Computed values

According to rev-vdW-DF2, a single W adatom on Si(100)-(2×1), with one H on each dimer atom (remark: the same calculation in r2SCAN+rVV10 missed its lab check on metal adatoms; the adatom is metastable, as it's lower once it enters or rearranges the surface; it lies within the top layers, so is no ordinary adatom; it has partly or wholly broken a bond of the surface) has an adatom binding energy relative to the free atom (negative = bound) of -4.340 eV.